Calculated properties

YAl2S3 [P-3m1]; GGA-PBEsol (remark: without LO-TO splitting); highest zone-center phonon: 343 cm⁻¹